First-principles data

Sc2 Sn1 Te4 (Pnma, No. 62)
functional: r²SCAN
atomic volume: 30.8 Å³/atom

Mg1 O4 Zn3 (Cm, No. 8)
functional: derived from AMSET without the carriers' screening of phonons (r²SCAN's bands fitted to HSE06's, with spin-orbit coupling), and from the phonons' Boltzmann equation (r²SCAN)
figure of merit zT at 900 K and optimal hole doping, with κl scaled from its 300 K value: 0.068

cubic BaFeO3
functional: Meep, on r²SCAN
extinction ratio of the wire-grid polariser at a wavelength of 365 nm: 6.4 dB
wire grid polarizer transmission (365 nm): 46 %

Mg1 N4 Ti3 (Pm-3m, No. 221)
functional: r²SCAN
degree of current spin polarization (negative when minority-spin dominated): 0.00 %
minimum plasma frequency over all directions: 5.61 eV
largest plasma energy ħω_p along any direction: 5.61 eV
resistivity scaling figure of merit ρ0 × λ: 11.0 10⁻¹⁶ Ω m²
ρ0λ along the optimal transport axis: 11.0 10⁻¹⁶ Ω m²
ρ × λ (worst-case axis): 11.0 10⁻¹⁶ Ω m²

InSn2Te3 (P-3m1)
functional: r²SCAN+rVV10, harmonic
lowest zone-center optical phonon frequency from r2SCAN (imaginary modes shown as negative): 60 cm-1
frequency of the top phonon branch at Γ at the r2SCAN level, ignoring LO-TO splitting: 131 cm-1
lowest phonon frequency at cell-doubling wave vectors from r2SCAN (negative values denote imaginary modes): 22 cm-1
most negative vibrational frequency with the r2SCAN meta-GGA (0 if all frequencies are real): 0 cm-1
highest frequency in the r²SCAN phonon dispersion: 132 cm-1
r2SCAN phonon frequency averaged over all modes: 80 cm-1

Cu1 Li2 Sb1 (F-43m, No. 216)
functional: derived from AMSET without the carriers' screening of phonons (r²SCAN's bands fitted to HSE06's, with spin-orbit coupling), and from the phonons' Boltzmann equation (r²SCAN+rVV10)
n-type zT_max at 600 K with κ_lat extrapolated from 300 K: 0.57

Ca2 Hf1 O4 (Pbca, No. 61), wavelength: 193, thickness: 2000, diameter: 50, bias: 3, gap: HSE06, bands: semilocal, electron mobility: 50
functional: HSE06, with r²SCAN's spin-orbit correction
remark: with an input set by hand
theoretical energy gap of the photodiode's absorbing layer: 6.06 eV

B2 NiSi (Pm-3m)
functional: phonons alone in r²SCAN, at 300 K
electron mean free path λ at 300 K (r2SCAN, with any SOC correction): 6.6 nm
phonon contribution to the electrical resistivity at 300 K at the r2SCAN level, with any spin-orbit coupling (SOC) correction included: 19.46 micro-ohm cm

O1 Se3 Te1 (P1, No. 1)
functional: r²SCAN+rVV10
atomic volume: 25.6 Å³/atom

Ca2CuSb2O8 (C2/m)
functional: r²SCAN+U
remark: without scattering by spins
κph,a (300 K, r2SCAN+U BTE): 6.40 W/m·K
lattice thermal conductivity along the b axis at 300 K (BTE, r2SCAN+U): 12.72 W/m·K
κph ∥ c (300 K, BTE, r2SCAN with Hubbard U): 8.12 W/m·K
r2SCAN+U Boltzmann-transport lattice thermal conductivity κl along the highest-κ direction at 300 K: 12.72 W/m·K
average lattice thermal conductivity of the isotopically pure crystal at 300 K (BTE, r2SCAN+U): 9.28 W/m·K

Hf1 O1 Zr2 (C2/c, No. 15)
functional: r²SCAN+rVV10
shear modulus G: 73 GPa
elastic modulus (E): 188 GPa

Nd5GeSe4 (I4/m)
functional: r²SCAN
density: 6.81 g/cm^3
ΔE vs. competing phases: -1 meV per atom
total DOS at the Fermi energy: 0.39 per eV per atom